DFT results

gaseous Sc(NH2)(NEtMe)2, name: amidobis(ethylmethylamido)scandium / ωB97M-V//ωB97X-D3(BJ) (remark: not checked against measurements) / vertical ionization energy 7.60 eV / adiabatic ionization energy (the cation is rearranged) 6.86 eV / adiabatic electron affinity 0.10 eV / anion vertical detachment energy 0.36 eV
hydroxylated h-La2O3(0001) slab carrying 10.0 OH groups per nm², band of the Mo-O stretch of O bonded to three La and Mo (mixed with the symmetric La-O stretch of O bonded to three La and Mo; one mode per cell) at the reacting site after the step O-H* + MoO2Cl2 → O-MoO2Cl* + HCl, computational cell 1.2 nm² in area / rev-vdW-DF2 (remark: not checked against measurements; one of several forms of this termination; the product may have lower forms) / infrared intensity (per cell, field normal to the surface) 78 km/mol
GaN capped with Si3N4 on its polar surfaces, N dangling bond (backed by two Si and one Ga) (charge -1; 1.1 Å into the amorphous Si3N4 from the interface at the Ga face (0001) of GaN; nearest its centre are N at 0.0 Å, Si at 1.7 Å and Si at 1.7 Å) in a stack / PBEsol on HSE06 geometries (remark: atoms' shifts narrowly missed their lab check; one small model of the interface) / initial-state N 1s binding-energy shift caused by the defect (one atom 2.8 Å from the defect's centre, the highest in value of 3 sorts there) -0.55 eV / initial-state N 1s binding-energy shift caused by the defect (mean over 2 atoms 2.9 Å from the defect's centre, the lower in value of 2 sorts there) -0.54 eV / initial-state N 1s binding-energy shift caused by the defect (one atom 2.9 Å from the defect's centre, the higher in value of 2 sorts there) -0.50 eV / initial-state N 1s binding-energy shift caused by the defect (one atom 3.0 Å from the defect's centre) -0.43 eV / initial-state Si 2p binding-energy shift caused by the defect (one atom 3.1 Å from the defect's centre) -0.58 eV / initial-state N 1s binding-energy shift caused by the defect (one atom 3.1 Å from the defect's centre) -0.44 eV
the aqueous cleavage of the Si-O bond of Si(CH3)(OH)2-OSiH3 (a cluster model of a low-k organosilicate) by acid hydrolysis with H3O⁺, 4 further explicit waters, etchant at 1 mol/L, associative path / r2SCAN-D4/SMD//B3LYP-D4 (remark: this method missed its lab check; in ωB97M-V/SMD it lies below a neighboring minimum, so is no barrier from that side; probably too high, as the hydronium must stay beside the bond) / Gibbs energy of the first transition state relative to the separated reactants (Si-O forms and 2 H transfers, 25 °C) 73.6 kJ/mol
bixbyite diindium trioxide, pair made of a substitutional Mo impurity at the In site and a native O interstitial (Mo(In)–O(i)), charge +3, on the In site with 6 O at 2.13 to 2.23 Å, atom: O with 1 O at 1.46 Å, 1 Mo at 2.01 Å and 1 In at 2.23 Å, part of the defect / r2SCAN ΔSCF (remark: such values missed their lab check) / core-level O 1s binding-energy shift (relative to the perfect crystal) 3.84 eV / initial-state part of the O 1s shift (relative to the perfect crystal) 3.71 eV / final-state (screening) part of the O 1s shift (relative to the perfect crystal) 0.13 eV
a-GaZnO (Ga:Zn = 5:1), defect-free, melt-quenched sample 3 / r2SCAN ΔSCF (remark: such values missed their lab check; a learned potential made the glass) / change in the mean binding-energy difference O 1s less Ga 2p (relative to crystalline β-Ga2O3) -0.09 eV / change in the mean binding-energy difference O 1s less Zn 2p (relative to crystalline ZnO) -0.05 eV
HfO2 in Pca21, W on Hf's site, net spin 2 μB at charge 0 and 3 μB at charge -1 / DD-r2SCAN (remark: from an extrapolated curve; such barriers missed their lab check, and real ones can be far lower) / classical capture barrier from the configuration-coordinate curves (electron capture at charge 0) 0.02 eV
reaction of SiHF(CH3)2 with HF to form SiHF2CH3 and CH4 in the gas phase / ωB97X-D3(BJ) / Si-C distance (reacting bond in the first reactant) 1.86 Å / Si-C Mayer bond order (reacting bond in the first reactant) 1.12 / Hirshfeld charge on the Si in the first reactant 0.44 e / H-F distance (reacting bond in the second reactant) 0.93 Å / H-F Mayer bond order (reacting bond in the second reactant) 0.97